cubic Gd2PtBi in Pm-3m
functional: r2SCAN
maximum magnetic moment on an individual atom: 7.17 μ_B
Js: 1.69 T
absolute value of the spin polarization at EF: 35 %
energy gain of the FM state over the most stable alternative spin configuration: 4 meV per magnetic atom

tetragonal ReCoOsIr5 in P4/nmm
functional: r2SCAN
maximum magnetic moment on an individual atom: 2.05 μ_B
energy gain of the FM state over the most stable alternative spin configuration: -2 meV per magnetic atom

ScW3OsB5 in Cmcm
functional: r2SCAN
maximum magnetic moment on an individual atom: 0.23 μ_B
Js: 0.04 T
absolute value of the spin polarization at EF: 7 %
energy gain of the FM state over the most stable alternative spin configuration: 1 meV per magnetic atom

Re4CoAl4 in I4mm
functional: r2SCAN
maximum magnetic moment on an individual atom: 0.85 μ_B
Js: 0.06 T
absolute value of the spin polarization at EF: 16 %
energy gain of the FM state over the most stable alternative spin configuration: 0.0 meV per magnetic atom

tetragonal Ti6InPb in P4/mmm
functional: r2SCAN
maximum magnetic moment on an individual atom: 0.76 μ_B
Js: 0.05 T
absolute value of the spin polarization at EF: 28 %

CaMn2B6 in Immm
functional: PBE
maximum magnetic moment on an individual atom: 1.24 μ_B
Js: 0.00 T
absolute value of the spin polarization at EF: 0.0 %
energy gain of the FM state over the most stable alternative spin configuration: -33.6 meV per magnetic atom

W2Ru4GaSb in P4/mmm
functional: r2SCAN
maximum magnetic moment on an individual atom: 0.57 μ_B
Js: 0.10 T
absolute value of the spin polarization at EF: 39 %
energy gain of the FM state over the most stable alternative spin configuration: 6 meV per magnetic atom

rhombohedral Cs2Ag3ZrF12 in R-3m
functional: r2SCAN
maximum magnetic moment on an individual atom: 0.53 μ_B
Js: 0.03 T
energy gain of the FM state over the most stable alternative spin configuration: -88 meV per magnetic atom

tetragonal ZnMnCrO4 in P4_3
functional: r2SCAN
maximum magnetic moment on an individual atom: 3.26 μ_B
Js: 0.00 T
energy gain of the FM state over the most stable alternative spin configuration: -30.1 meV per magnetic atom

tetragonal Sr2MnOsO6 in I4/m
functional: r2SCAN+rVV10
maximum magnetic moment on an individual atom: 3.11 μ_B
Js: 0.00 T
absolute value of the spin polarization at EF: 0.0 %
energy gain of the FM state over the most stable alternative spin configuration: -162 meV per magnetic atom

tetragonal antiperovskite Mn3GeN in I4/mcm
functional: PBE
maximum magnetic moment on an individual atom: 2.20 μ_B
Js: 0.33 T
absolute value of the spin polarization at EF: 37 %
experiment: saturation moment per atom 0.158 μB (T4 tetragonal, approximate, extrapolated to 0 K and infinite field)

monoclinic La2ReO6 in P2_1/c
functional: PBEsol
remark: the magnetic order is undecided
maximum magnetic moment on an individual atom: 0.37 μ_B
Js: 0.09 T
absolute value of the spin polarization at EF: 96 %
energy gain of the FM state over the most stable alternative spin configuration: 3 meV per magnetic atom

orthorhombic Cr2ReOsB2 in Fmm2
functional: r2SCAN
maximum magnetic moment on an individual atom: 2.07 μ_B
Js: 0.00 T
absolute value of the spin polarization at EF: 0.0 %
energy gain of the FM state over the most stable alternative spin configuration: -169 meV per magnetic atom

tetragonal UNpSe5 in P4_2mc
functional: PBE
maximum magnetic moment on an individual atom: 3.50 μ_B
Js: 0.40 T
absolute value of the spin polarization at EF: 92 %
energy gain of the FM state over the most stable alternative spin configuration: 11 meV per magnetic atom

hexagonal thallium cobalt trichloride in P6_3/mmc
functional: r2SCAN+U
maximum magnetic moment on an individual atom: 2.66 μ_B
Js: 0.00 T
energy gain of the FM state over the most stable alternative spin configuration: -9 meV per magnetic atom

orthorhombic Y2MnInO6 in Pmc2_1
functional: r2SCAN+U
maximum magnetic moment on an individual atom: 3.29 μ_B
Js: 0.00 T
energy gain of the FM state over the most stable alternative spin configuration: -14 meV per magnetic atom